harmonic transition-state theory on r2SCAN+rVV10//rev-vdW-DF2 run on the reaction MoF6* + H* → MoF5* + HF* on Mo(321) (remark: the same calculation in rev-vdW-DF2 missed its lab check on barriers; only an estimate, as no saddle converged; a reactant or product has no intact minimum) finished: log10 of the reverse rate coefficient in s⁻¹ per surface site at 300 °C, for unit coverages of the reacting species = 2.5